ωB97M-V/SMD//B3LYP-D4 gives the aqueous oxidation of the Ge-Si bond of Ge(SiH3)2(OH)-SiH3 (a cluster model of SiGe) by H2O2 (3 further explicit waters, etchant at 1 mol/L, multistep oxidation) (remark: this method missed its lab check) an E_elec(PC) rel. to isolated reactants of -487.4 kJ/mol.